Calculated properties

Rh2Sr9Na3 (P-3m1)
functional: r2SCAN
bulk modulus B: 15 GPa